Calculated properties

GGA-PBEsol gives a cubic Ni-Ti compound NiTi2(111) slab (space group Fm-3m, no. 225) (13.5 Å film) (remark: doubtful: it includes the strain energy of another functional's geometry) a surface energy σ of 1.62 J m-2. HSE06 predicts that a cubic AlP(110) slab (5.8 Å film) has a computed band gap of 1.01 eV. When bulk AlP (F-43m) is measured, the band gap is 2.45 eV (300 K, indirect). LDA predicts that CuAu-ordered AlInAs2 (space group P-4m2) has an arithmetic mean of the Voigt and Reuss shear moduli of 34.28 GPa, a Young's modulus (Voigt–Reuss–Hill average) of 87.96 GPa, an E_mix (ref. InAs and AlAs, both F-43m) of 9.863 meV per atom, a ν (Hill average) of 0.283, an isotropic aggregate V_P of 4.839 km s⁻¹ and a polycrystalline shear wave velocity of 2.662 km s⁻¹. rev-vdW-DF2 predicts that an ultrathin sheet of monoclinic hafnium zirconium titanium selenide HfZr2TiSe8 (space group P2/m, no. 10) (2 layers) has a DOS within ~0.2 eV of E_F of 0.123 states/eV per atom. PBE+D3(BJ) predicts that antimony-site silicon (next to 3 Al and 1 Ga) in trigonal AlGa2AsSb2 (space group P3m1, no. 156) (1 in 8) (remark: doubtful: it includes the strain energy of another functional's geometry) has a substitutional energy of 0.74 eV. GGA-PBE gives rhombohedral Al2B3As5 (space group R3m, no. 160) a computed band gap of 0.27 eV. PBE+D3(BJ) predicts that copper-site antimony in tetragonal copper tin oxide CuSnO2 (space group P4mm, no. 99) (1 in 8) has a DOS within ~0.4 eV of E_F of 0.273 states/eV per atom. MACE-MPA-0 (machine-learned potential) gives rhombohedral tantalum molybdenum nitride Ta2MoN3 (space group R32, no. 155) a bulk elastic modulus of 390 GPa. r²SCAN predicts that a vacancy-ordered double perovskite SnRb2Br6(111) slab (12.3 Å film) has a surface energy σ of 0.07 J m-2. LDA gives a neutral tin vacancy in alpha-SnO (space group P4/nmm, no. 129) (32-atom cell, Sn-rich) (remark: doubtful: it includes the strain energy of another functional's geometry) a defect formation enthalpy ΔH_f of 2.59 eV. GGA-PBEsol gives ThCr2Si2-type Ru2BaAs2 a DOS within ~0.4 eV of E_F of 0.399 states/eV per atom. MACE-MPA-0+D3(BJ) (machine-learned potential) predicts that monoclinic GaIn5As3P3 (space group Pm, no. 6) has a volume of 26.3 Å³ per atom.